{"formula": "BaCuInSn", "sg": "R3m, #160", "xc": "PET-OMat-S (machine-learned potential)", "VRH shear modulus G [GPa]": 18.98, "Young's modulus (Voigt–Reuss–Hill average) [GPa]": 48.72, "elastic stiffness coefficient c11 [GPa]": 63.27, "elastic stiffness coefficient c12 [GPa]": 25.01, "elastic stiffness coefficient c13 [GPa]": 27.85, "elastic stiffness coefficient c33 [GPa]": 51.16}
{"formula": "Mo7Ag", "sg": "P4/mmm, #123", "xc": "EAM (force field)", "VRH shear modulus G [GPa]": 109.2, "Young's modulus (Voigt–Reuss–Hill average) [GPa]": 281.1, "elastic stiffness coefficient c11 [GPa]": 364.2, "elastic stiffness coefficient c12 [GPa]": 146.7, "elastic stiffness coefficient c13 [GPa]": 144.7, "elastic stiffness coefficient c33 [GPa]": 383.6}
{"formula": "Sr2PtO4", "sg": "Cmmm, #65", "xc": "MACE-MPA-0 (machine-learned potential)", "VRH shear modulus G [GPa]": 37.06, "Young's modulus (Voigt–Reuss–Hill average) [GPa]": 96.85, "Poisson's ratio (Voigt–Reuss–Hill average)": 0.307, "longitudinal sound velocity vl (polycrystalline) [km/s]": 4.685, "transverse elastic wave velocity in the polycrystal [km/s]": 2.474, "elastic Debye temperature θD [K]": 320.1}
{"formula": "Zn4Se2STe", "sg": "I-42m, #121", "xc": "MACE-MPA-0+D3(BJ) (machine-learned potential)", "VRH shear modulus G [GPa]": 25.70, "Young's modulus (Voigt–Reuss–Hill average) [GPa]": 67.88, "elastic stiffness coefficient c11 [GPa]": 85.33, "elastic stiffness coefficient c12 [GPa]": 53.50, "elastic stiffness coefficient c13 [GPa]": 53.52, "elastic stiffness coefficient c33 [GPa]": 76.75}
{"formula": "PbSbO2I", "sg": "Cmcm, #63", "xc": "GGA-PBEsol", "VRH shear modulus G [GPa]": 25.09, "Young's modulus (Voigt–Reuss–Hill average) [GPa]": 64.09, "Poisson's ratio (Voigt–Reuss–Hill average)": 0.277, "longitudinal sound velocity vl (polycrystalline) [km/s]": 3.272, "transverse elastic wave velocity in the polycrystal [km/s]": 1.817, "elastic Debye temperature θD [K]": 217.3}
{"formula": "YSc3Al2N6", "sg": "P2/m, #10", "xc": "GGA-PBEsol", "VRH shear modulus G [GPa]": 148.3, "Young's modulus (Voigt–Reuss–Hill average) [GPa]": 359.4, "Poisson's ratio (Voigt–Reuss–Hill average)": 0.212, "longitudinal sound velocity vl (polycrystalline) [km/s]": 9.393, "transverse elastic wave velocity in the polycrystal [km/s]": 5.681}
{"formula": "MnReAl10", "sg": "Imm2, #44", "xc": "PET-OMat-S (machine-learned potential)", "VRH shear modulus G [GPa]": 77.45, "Young's modulus (Voigt–Reuss–Hill average) [GPa]": 192.7, "maximum zone-centre phonon frequency ω_max of the modelled cell [1/cm]": 403.3, "mixing enthalpy with respect to P-62m MnAl5 and P-62m ReAl5 [meV per atom]": -6.765, "Poisson's ratio (Voigt–Reuss–Hill average)": 0.244, "longitudinal sound velocity vl (polycrystalline) [km/s]": 6.938}
{"formula": "ordered Ga0.25Al0.75As", "sg": "Cm, #8", "xc": "r²SCAN", "VRH shear modulus G [GPa]": 44.32, "Young's modulus (Voigt–Reuss–Hill average) [GPa]": 111.1, "Poisson's ratio (Voigt–Reuss–Hill average)": 0.253, "HV (empirical estimate) [GPa]": 6.693, "longitudinal sound velocity vl (polycrystalline) [km/s]": 5.729}
{"formula": "TaNbSi2As2", "sg": "P4mm", "xc": "PET-OMat-S (machine-learned potential)", "VRH shear modulus G [GPa]": 102.0, "Young's modulus (Voigt–Reuss–Hill average) [GPa]": 251.8, "elastic stiffness coefficient c11 [GPa]": 265.4, "elastic stiffness coefficient c12 [GPa]": 110.8, "elastic stiffness coefficient c13 [GPa]": 89.61, "elastic stiffness coefficient c33 [GPa]": 313.6}
{"formula": "Fe", "sg": "Fm-3m, #225", "xc": "PET-OMAD-S (machine-learned potential)", "VRH shear modulus G [GPa]": 197.7, "Young's modulus (Voigt–Reuss–Hill average) [GPa]": 486.4, "elastic stiffness coefficient c11 [GPa]": 493.5, "elastic stiffness coefficient c12 [GPa]": 203.8, "elastic stiffness coefficient c44 [GPa]": 243.5, "Poisson's ratio (Voigt–Reuss–Hill average)": 0.230, "measured": "Fe (Im-3m): shear modulus 81.4 GPa (293 K), Poisson's ratio 0.293 (293 K); Fe (bcc, Im-3m): Young's modulus 197 GPa"}
{"formula": "Au4Cd2Sn3BiSb2", "sg": "I-42m, #121", "xc": "MACE-MPA-0 (machine-learned potential)", "VRH shear modulus G [GPa]": 11.20, "Young's modulus (Voigt–Reuss–Hill average) [GPa]": 31.69, "elastic stiffness coefficient c11 [GPa]": 86.36, "elastic stiffness coefficient c12 [GPa]": 50.69, "elastic stiffness coefficient c13 [GPa]": 50.38, "elastic stiffness coefficient c33 [GPa]": 84.23}
{"formula": "SrIrCoSi2", "sg": "I-4m2", "xc": "PET-OMat-S (machine-learned potential)", "VRH shear modulus G [GPa]": 67.97, "Young's modulus (Voigt–Reuss–Hill average) [GPa]": 161.8, "elastic stiffness coefficient c11 [GPa]": 215.5, "elastic stiffness coefficient c12 [GPa]": 67.61, "elastic stiffness coefficient c13 [GPa]": 52.37, "elastic stiffness coefficient c33 [GPa]": 88.63}